Simulation summary

When monoclinic In3BAs2Sb2 in Cm is calculated with HSE06, the calculated smallest direct gap is 0.252 eV. When a neutral missing N atom (site 2 of 2) in trigonal Al2NP in P3m1 (32-atom cell, μ_i = μ_i(pure element)) is calculated with WC (remark: doubtful: it includes the strain energy of another functional's geometry), the formation energy is 3.99 eV.